Computed values

ZnSiN2 (space group I-42d); DD-r2SCANH; calculated largest eigenvalue gap in the neighborhood of the Fermi level 5.330 eV; calculated ε(lowest unoccupied) − ε(highest occupied) 5.330 eV
AgCu5P (space group P4/mmm), Te substituting for P, 1 in 4; HSE06; substitution energy E_sub 0.8 eV
tetragonal BaWO4, point defect Mg(W), 12.5% Mg doping; HSE06; calculated ε(lowest unoccupied) − ε(highest occupied) 3.014 eV; total spin moment per cell 4 μ_B; highest spin moment of any atom 0.841 μ_B
Pb5Sn2S7 (space group P-1, triclinic); PBEsol; cell parameter a 5.858 Å; cell parameter along the b axis 7.175 Å; cell parameter along the c axis 9.268 Å
Mg2AuGaSe4(100) surface (space group I-42m, tetragonal), 14.8-Å-thick slab; HSE06; electron affinity 4.6 eV
LaY5As6 (space group C2/m, monoclinic); PBEsol; elastic Debye temperature θD 335.4 K
Eu2O2S(10-11) surface (space group P-3m1, trigonal), 11.9-Å-thick slab; PBEsol; mean distance to the closest neighbouring atom 2.337 Å; film thickness (nucleus to nucleus) 10.71 Å; smallest interatomic separation 2.121 Å
TaVWSi6 (space group Fmm2, orthorhombic); PET-MAD-S 1.6 (machine-learned potential); average volume per atom 13 A^3/atom